First-principles data

* orthorhombic ZrS3 [Cmcm], at p = 1.5 GPa: optB86b-vdW theoretical smallest valence-to-conduction band gap at the same k-point 0.859 eV [experiment: ZrS3 (ZrSe3 type, P21/m) at ambient pressure: smallest direct gap 2.57 eV (single crystal, E perpendicular to b, optical absorption)]
* rhombohedral Na2LiWO3F3 [R3]: LDA theoretical smallest valence-to-conduction band gap at the same k-point 4.579 eV
* orthorhombic Hg3PbS2Se2 [Cmm2]: PBEsol theoretical smallest valence-to-conduction band gap at the same k-point 0.869 eV
* cubic Na3AuTe2 [I4132], uniaxial [111] strain of +1.2%: mBEEF theoretical smallest valence-to-conduction band gap at the same k-point 2.731 eV
* orthorhombic C5H7I2N5 [Pnma]: LDA theoretical smallest valence-to-conduction band gap at the same k-point 1.743 eV
* CH2ClI [Pna21], +1% biaxial strain in the (001) plane, other dimensions held: PBE0 theoretical smallest valence-to-conduction band gap at the same k-point 5.411 eV
* C6Cl2N2S4 [P21/c]: LDA theoretical smallest valence-to-conduction band gap at the same k-point 0.830 eV
* cubic ZnTiF6 [Fm-3m], at p = 16 GPa: GW (G0W0 from r²SCAN) theoretical smallest valence-to-conduction band gap at the same k-point 8.457 eV